First-principles data

Crystal & Case & Method & Remark & Result \\
\hline
the reaction Si3H8* → SiH3SiH2SiH2* + H* on Si-terminated Mo3Si(110) precovered with 14.8 F per nm² & 1.35 nm² cell & harmonic transition-state theory on optB88-vdW//rev-vdW-DF2 & the same calculation in rev-vdW-DF2 missed its lab check on clean surfaces' barriers; the surface itself rearranges; the layer rearranges into a lower form than its reference; the layer has a lower arrangement that the search missed; counts from the reactant's rearranged layer; the top may be too high, as its layer is in a higher form than the reactant's; may include a further rebuilding of the surface & lg(k_rev/s⁻¹) at 300 °C, site-normalised, unit coverages 5.1 \\
Si–H bond cleavage in Si(SiH₃)₃-H (Si cluster model) by H2O in aqueous solution & no further explicit solvent waters, etchant at 1 M, direct pathway, no adduct & DLPNO-CCSD(T)/CBS//B3LYP-D4 plus ωB97M-V/SMD solvation & this method missed its lab check; the change with temperature is unreliable & log₁₀(k_TST/s⁻¹) per bond (pure H₂O, 80 °C) -18.0; log₁₀(k_TST/s⁻¹) per bond (pure H₂O, 160 °C) -13.0 \\